Within r2SCAN+rVV10, Ba(NH3)2(BH4)2 in Pnc2 is found to have a mh* (DOS) of 7.3 m_0, a NV (300 K) of 4.9e+20 per cm³ and an E(VB) − E(VB−1) of 0.00 eV.
Within r2SCAN+U+rVV10, monoclinic CuMn3Cl8 in C2/m is found to have a mh* (DOS) of 3.6 m_0, a NV (300 K) of 1.7e+20 per cm³ and an E(VB) − E(VB−1) in the spin channel of the valence-band maximum of 0.00 eV.
Within r2SCAN+rVV10, triclinic AgHg2InBr4 in P1 is found to have a mh* (DOS) of 0.98 m_0, a NV (300 K) of 2.4e+19 per cm³ and an E(VB) − E(VB−1) of 1.55 eV.
monoclinic Bi2InS4F in C2/m was studied in r2SCAN, where its mh* (DOS) equals 2.6 m_0, its NV (300 K) equals 1e+20 per cm³ and its E(VB) − E(VB−1) equals 0.17 eV.
orthorhombic RbH2SBr in Pmma was studied in r2SCAN+rVV10, where its mh* (DOS) equals 3.4 m_0, its NV (300 K) equals 1.6e+20 per cm³ and its E(VB) − E(VB−1) equals 0.00 eV.
Within r2SCAN+rVV10, orthorhombic vanadium disulfide (VS2) in Fmm2 is found to have a mh* (DOS) of 1.3 m_0, a NV (300 K) of 3.9e+19 per cm³ and an E(VB) − E(VB−1) in the spin channel of the valence-band maximum of 0.82 eV.
Within r2SCAN+rVV10, triclinic Na3VO2(HIO6)·5H2O in P-1 is found to have a mh* (DOS) of 16 m_0, a NV (300 K) of 1.7e+21 per cm³ and an E(VB) − E(VB−1) of 0.00 eV.
Within r2SCAN+rVV10, CuPaSn2S5 in Cmc21 is found to have a mh* (DOS) of 0.75 m_0, a NV (300 K) of 1.6e+19 per cm³ and an E(VB) − E(VB−1) of 0.23 eV.
Within r2SCAN+rVV10, guanajuatite (bismuth selenide) is found to have a mh* (DOS) of 2.8 m_0, a NV (300 K) of 1.2e+20 per cm³ and an E(VB) − E(VB−1) of 0.00 eV.
monoclinic MgN2I2 in C2/m was studied in r2SCAN+rVV10, where its mh* (DOS) equals 5.2 m_0, its NV (300 K) equals 3e+20 per cm³ and its E(VB) − E(VB−1) equals 0.00 eV.
monoclinic LiBeGaCl4 in P21/m was studied in r2SCAN+rVV10, where its mh* (DOS) equals 1.8 m_0, its NV (300 K) equals 6.1e+19 per cm³ and its E(VB) − E(VB−1) equals 0.03 eV.
Within r2SCAN+rVV10, C22H18CuEr2N2O18 in P-1 is found to have a mh* (DOS) of 7.1 m_0, a NV (300 K) of 4.8e+20 per cm³, an E(VB) − E(VB−1) in the spin channel of the valence-band maximum of 0.69 eV and an energy separation between the spin-up and spin-down valence-band maxima of 0.31 eV.
Within r2SCAN+rVV10, AgAsBr4 in C2/c is found to have a mh* (DOS) of 1.0 m_0, a NV (300 K) of 2.5e+19 per cm³ and an E(VB) − E(VB−1) of 0.00 eV.
monoclinic VSe3 in P21/m was studied in r2SCAN+rVV10, where its mh* (DOS) equals 2.6 m_0, its NV (300 K) equals 1.1e+20 per cm³ and its E(VB) − E(VB−1) in the spin channel of the valence-band maximum equals 0.07 eV.
monoclinic VOBrCl in C2 was studied in r2SCAN+U+rVV10, where its mh* (DOS) equals 7.4 m_0, its NV (300 K) equals 5e+20 per cm³ and its E(VB) − E(VB−1) in the spin channel of the valence-band maximum equals 0.00 eV.
Lu(OH)2Br in P21/m was studied in r2SCAN+rVV10, where its mh* (DOS) equals 3.8 m_0, its NV (300 K) equals 1.9e+20 per cm³ and its E(VB) − E(VB−1) equals 0.00 eV.